Calculated properties

According to r2SCAN, rocksalt lanthanum antimonide [Fm3̄m, No. 225] has a theoretical band gap of 0.00 eV. In experiments on it, the band gap is 0 eV (NaCl type, a metal, no gap).
According to r²SCAN+rVV10, hexagonal AuSb(101̄1) surface [P6₃/mmc, No. 194] has a work function of 4.71 eV.